DFT results

With HSE06 (partly with r²SCAN force constants) + T-matrix, we obtain for F on Si's site in diamond cubic Si [Fd-3m] (neutral, 1 unpaired electron, F relaxed off the site, like an interstitial beside a vacancy) (remark: not checked against measurements; leaves out scattering by the defect's spin or reorientation; rough, as its spin state depends on the k-points; rough, as an atom is too loosely held to be harmonic) a resonant phonon-scattering frequency of 2.1 THz.

Calculations on F_O in low-density a-InGaZnO$_4$ (5.53 g/cm³) (O site, host d(O–In) = 2.13, 2.16, 2.22, 2.34 Å, E$_F$ = E$_{CBM}$, μ = ½E(F$_2$) and ½E(O$_2$)) with HSE06 (remark: a learned potential made the glass; not checked against measurements; one site in one model) yield a formation energy (charge +1) of -0.66 eV.

Calculations on the gas-phase DEA reaction ScCl$_2$Br + e⁻ → ScClBr⁻ + Cl with CCSD(T)//ωB97X-D3(BJ) (remark: not checked against measurements; spin-contaminated) yield a thermochemical threshold energy at 0 K of 3.63 eV.

With one-shot HSE06 on r²SCAN+rVV10 orbitals and geometries, we obtain for a polar o-phase (Pca21) Hf$_{0.5}$Zr$_{0.5}$O$_2$ (011) film with 8 layers of metal ions and vacuum on both sides (polarization along the c axis, alternating Hf/Zr layers, per 37 Å² surface cell: 4 adsorbed H$_2$O per side, 1 H⁺ moved from the positive to the negative side) (remark: not checked against measurements) a surface energy (mean of both faces, relative to the crystal and free H2O at 0 K) of -0.32 J/m2, an energy relative to the bulk monoclinic (P21/c) phase and free H2O at 0 K of -26.7 meV per cation and an energy of the crystal that it was cut from relative to the bulk monoclinic (P21/c) phase of 66.1 meV per cation.

Calculations on the band of the rock of CH3 bonded to N (the 4th highest in wavenumber of 4 such; one mode per cell) at the reacting site after the step SiMe3(NMe2) → SiMe3* + NMe2* on bare AlN(10-10) (cell area 0.9 nm²) with rev-vdW-DF2 (remark: not checked against measurements; the product may have lower forms) yield an infrared intensity (per cell, field normal to the surface) of 0.0 km/mol.

Calculations on the gas-phase dissociative ionization e⁻ + BMe(NH2) → B(NH2)⁺ + CH3 + 2 e⁻ with ωB97M-V//ωB97X-D3(BJ) (remark: not checked against measurements) yield a thermochemical threshold energy at 0 K of 11.88 eV.

With HSE06, we obtain for tetragonal (P42/nmc) ZrO$_2$:La,H with La at a cation-site fraction of 6.25% and H at an anion-site fraction of 3.12% (zero pressure, one Zr$_{30}$La$_2$O$_{62}$H$_2$ SQS) (remark: not checked against measurements) a mean optical permittivity of 4.73.

Calculations on Al(C2H5)2Cp adsorbed on Al-terminated RuAl(100) with detailed balance with unit sticking on rev-vdW-DF2 (remark: this method missed its lab check on binding energies) yield a log10 of the desorption rate constant in s⁻¹ (200 °C) of 0.5, a log10 of the desorption rate constant in s⁻¹ (300 °C) of 3.9 and a log10 of the desorption rate constant in s⁻¹ (400 °C) of 6.3.

Calculations on a Si dangling bond (backed by three Si) near the interface of SiO2 on Si(001) under 1.5% biaxial compression (Si side of interface 2, d = 0.9 Å) with HSE06 (remark: one site in one model; shallow levels aren't counted) yield a stable charge with the Fermi level at the VBM of Si of 0.00 e and a stable charge with the Fermi level at the CBM of Si of -1 e.

With rev-vdW-DF2, we obtain for the H adatom on Al/Sc-terminated Al$_3$Sc(111) at an initial Cl coverage of 8.6 nm⁻² (surface cell area 1.16 nm²) a net Bader charge on the adsorbate of -0.79 e, a work function change on adsorption of 0.00 eV and a highest harmonic wavenumber of the adsorbate of 1301 cm-1.

With r²SCAN+rVV10 on rev-vdW-DF2 geometries, we obtain for an ordered monolayer of the alcohol C10H5F17O (R-OH → RO* + H*, R = 1H,1H,2H,2H-perfluorodecyl, H* on a surface anion) on clean α-Al$_2$O$_3$(0001) surface (2.04 molecules/nm², 2 per cell) (remark: this kind of calculation missed its lab check; such changes were mostly too negative; a surface atom has sunk, which raises the work function, and another form may be as low) a change in work function on coating (the step in the vacuum level, with no band bending) of 0.26 eV.

Calculations on the reaction MoOF3* + H2 → MoHF3(OH)* on SiOCH modeled as methylated amorphous SiO$_2$ with 2.8 Si-CH$_3$ and 1.4 OH groups per nm², following O-H* + MoOF$_4$ → O-MoOF$_3$* + HF (1.45 nm² periodic slab, gas held at 10 Pa) with transition-state theory on HSE06-D3(BJ)//r²SCAN+rVV10 (remark: not checked against measurements; one patch of a glass that a learned potential made; the adsorbed and transition states count from slightly different forms of the surface; the reference surface relaxed to a lower form; the slab may have a lower form; with estimated vibrations) yield a log10 of the rate constant of the reaction from the adsorbed state in s⁻¹ (250 °C) of -10.1.

With LC-ωPBE-D3(BJ)/SMD//B3LYP-D4, we obtain for the aqueous cleavage of the Sn-O bond of Sn(OH)3-OGa(OH)2(H2O) (a cluster model of an oxide of In, Ga, Zn or Sn, such as IGZO or ITO) by H3PO4 (3 additional explicit waters, etchant concentration 1 mol L⁻¹, via initial coordination of the entering ligand to the metal, not the lowest route located) (remark: this method missed its lab check; the metal has fewer neighbors than in many solids, so may react far more easily than its film; the metal may hold too few waters; ωB97M-V's barriers on metals are below measured ones; forms with a further bridge, which can be much lower, were left out) a Gibbs energy barrier at 25 °C (largest rise from the reactants or any minimum reached first) of 54.6 kJ/mol.

With scalar-relativistic MP2, we obtain for a free pair of neutral potassium and iridium atoms (most stable electronic state found within the spin-unrestricted approach) (remark: unlike r2SCAN's) a net number of unpaired spins (2 Å apart) of 0.00.

With RPBE ΔSCF on r²SCAN+rVV10 geometries, we obtain for a Cl atom (bonded to W, and to Ni of the surface) of intact adsorbed WOCl4 on bare, unpassivated NiSi(010) (space group No. 62, Pnma setting, b shortest) (adsorbed at an areal density of 0.89/nm²) (remark: not checked against measurements; the thin slab distorts; the surface is metastable, as it has a lower form; at best metastable, as a reacted form is lower) a core-level Cl 2p3/2 binding-energy shift (relative to Cl bonded to W in gaseous WOCl4, after adding the adsorbate-free surface's work function) of -2.70 eV.

Calculations on the gas-phase dissociative ionization e⁻ + Si(O)Me → SiMe⁺ + O + 2 e⁻ with B2GP-PLYP-D3(BJ)//ωB97X-D3(BJ) (remark: not checked against measurements) yield a thermochemical threshold energy at 0 K of 13.07 eV.

Calculations on the gas-phase dissociative electron attachment e⁻ + C3F6 → CF2CFCF2⁻ + F (parent molecule: hexafluoropropene) with PBE0-D3(BJ)//ωB97X-D3(BJ) (remark: not checked against measurements) yield a thermochemical threshold energy at 0 K of 3.64 eV.

With r²SCAN-D4//PBE0-D3(BJ), we obtain for the gas-phase reaction GeMe3(dmae) → GeMe3 + dmae (dmae: 2-dimethylaminoethoxo) (remark: not checked against measurements) a bond dissociation enthalpy at 298 K of 341.9 kJ/mol.

Calculations on bond cleavage in SiClCH3* to yield CH3* and SiCl* on the Si-terminated TiSi(210) slab (bulk cell with b < c < a) with optB88-vdW//rev-vdW-DF2 (remark: the same calculation in rev-vdW-DF2 missed its lab check) yield an activation barrier from the adsorbed reactant of 1.23 eV.

With HSE06 at r²SCAN's lattice, we obtain for B on C's site next to O on C's site in 4H-SiC [P63mc] (4H polytype, charge -1, C1 symmetry) a mean distance from O to 2 Si neighbours (for the defect's O) of 1.659 Å and a mean distance from B to 4 Si neighbours (for the defect's B) of 1.956 Å.

With LAK, we obtain for interstitial O in a stack of amorphous ZrO2 between TiN(001) electrodes with 5.2 more O per nm² (2.3 Å inside the electrode from interface 1, 8.6×10¹³ per cm²) (remark: one site in one model; the defect moves or rebonds away from this site; includes a wider rearrangement of the stack; not checked against measurements) a formation energy at the electrode's Fermi level (against O2 molecules) of 0.04 eV.

Calculations on a surface Mo atom (bonded to 10 Mo, and to Mo and Cl of the adsorbate; level with the adsorbate-free surface's top heavy atom; one of 3 alike) beside the adsorbed product of the step MoCl4* → MoCl3* + Cl* (earlier: MoCl5 dissociates at its bond to Cl) on bare (110)-oriented molybdenum surface (adsorbed at an areal density of 0.89/nm²) with RPBE ΔSCF on r²SCAN+rVV10 geometries (remark: its lab check passed, but had no case like this; the product may have lower forms) yield a core-level Mo 3d5/2 binding energy (from the Fermi level, calibrated to one measured line) of 227.76 eV and a core-level Mo 3d5/2 binding-energy shift (relative to the substrate's own line) of -0.14 eV.

Calculations on Ru$_{\mathrm{i}}$ in monoclinic hafnium oxide (charge -1, spin 1/2, about C1 symmetry, nucleus: Hf with 7 O at 2.04 to 2.24 Å, 4.48 Å from the atom with the most spin) with HSE06 (remark: hardly checked against measurements for such a metal; this charge is never the stable one; the isotropic part lacks core polarization) yield an isotropic ¹⁷⁷Hf hyperfine coupling a of 21.8 MHz and an axial ¹⁷⁷Hf hyperfine coupling b (A∥ = a + 2b) of 1.79 MHz.

Calculations on CH$_2$C(O)O* + O* → CHC(O)O* + OH* on Ir(111) with harmonic transition-state theory on rev-vdW-DF2 (remark: this method missed its lab check on barriers) yield a log10 of the forward rate constant in s⁻¹ (200 °C, per site at unit coverages) of -1.7, a log10 of the forward rate constant in s⁻¹ (300 °C, per site at unit coverages) of 0.9, a log10 of the forward rate constant in s⁻¹ (400 °C, per site at unit coverages) of 2.7 and a log10 of the backward rate constant in s⁻¹ (300 °C, per site at unit coverages) of 3.3.